Simulation summary

Formula  Case  Functional  Remark  Activation energy from the adsorbed reactant [eV]
N(CH3)2* → CH3NCH2* + H* on Al/Cu-terminated η2-CuAl(001) (axes b < c < a)  -  rev-vdW-DF2  this method missed its lab check; the barrier may be too low, as DFT didn't follow the whole path  0.82
reaction Ru(cymene)(chd)* → Ru(chd)* + cymene* on Ru(0001) precovered with 5.0 O per nm²  1.59 nm² cell, chd: 1,3-cyclohexadiene, cymene: p-cymene  r2SCAN+rVV10//rev-vdW-DF2  the same calculation in rev-vdW-DF2 missed its lab check on clean surfaces' barriers; DFT didn't follow the whole path  0.76